When acetylacetone (enol) adsorbed on amorphous WO3 with 4.1 × 10¹⁴ OH/cm² (model of W native oxide) (1.46 nm² cell) is calculated with HSE06-D3(BJ)//r²SCAN+rVV10 (remark: not checked against measurements; one patch of a glass that a learned potential made), the energy change on adsorption of the intact molecule (negative if bound) is -1.07 eV.

When Mo(CO)6 adsorbed on a full inhibitor layer of butylphosphonic acid (bound by BuPO3H2 + OH* → PC4H10O3* + H2O; 3.4 per nm²) on a-SiO2 with a surface OH coverage of 4.1 per nm² (1.45 nm² cell) is calculated with ωB97M-V//r²SCAN+rVV10 (remark: not checked against measurements; one patch of a glass that a learned potential made; the slab has a lower form), the energy change on adsorption of the intact molecule (negative if bound) is -0.89 eV.

When WF6 adsorbed on a-HfO2 with a surface OH coverage of 6.7 per nm² (1.19 nm² cell) is calculated with r²SCAN+rVV10 (remark: not checked against measurements; includes a rearrangement of the surface; one patch of a glass that a learned potential made), the energy change on adsorption of the intact molecule (negative if bound) is -2.47 eV.

We ran rev-vdW-DF2//r²SCAN+rVV10 on acetic acid adsorbed on a-Ta2O5 with a surface OH coverage of 4.7 per nm² (1.27 nm² cell) (remark: not checked against measurements; one patch of a glass that a learned potential made; the slab has a lower form) and found that its energy change on adsorption of the intact molecule (negative if bound) is -1.42 eV.

We ran optB88-vdW//r²SCAN+rVV10 on MoCl5 adsorbed on a full inhibitor layer of 1,3-dimethylimidazol-2-ylidene (bound by IMe → C5H7N2* + ½ H2; 3.4 per nm²), less one molecule per cell, on clean W(110) surface (1.48 nm² cell) (remark: not checked against measurements) and found that its energy change on adsorption of the intact molecule (negative if bound) is -3.99 eV.

We ran rev-vdW-DF2//r²SCAN+rVV10 on RuO4 adsorbed on a full inhibitor layer of HCOOH (bound by HCOOH → CHO2* + ½ H2; 7.6 per nm²), less one molecule per cell, on bare Ru(0001) (1.57 nm² cell) (remark: not checked against measurements; the inhibitors move aside, over an unknown barrier) and found that its energy change on adsorption of the intact molecule (negative if bound) is -2.12 eV.

We ran rev-vdW-DF2//r²SCAN+rVV10 on MoCl5 adsorbed on a full inhibitor layer of (dimethylamino)trimethylsilane (bound by SiMe3(NMe2) + H* → SiC3H9* + C2H7N; 2.8 per nm²), less one molecule per cell, on Cu2O(100) with 5.6×10¹⁴ cm⁻² bridging OH (copper native oxide model) (1.43 nm² cell) (remark: not checked against measurements) and found that its energy change on adsorption of the intact molecule (negative if bound) is -1.52 eV.

We ran HSE06-D3(BJ)//r²SCAN+rVV10 on MoCl5 adsorbed on a full inhibitor layer of acetic acid (bound by AcOH + OH* → C2H3O2* + H2O; 5.7 per nm²) on native cobalt oxide, modelled as wurtzite CoO(0001) with 5.7 bridging OH/nm² (1.40 nm² cell) (remark: not checked against measurements; its electronic state is in doubt; the adsorbed precursor is ionized, so this holds only at about one per cell) and found that its energy change on adsorption of the intact molecule (negative if bound) is -0.47 eV.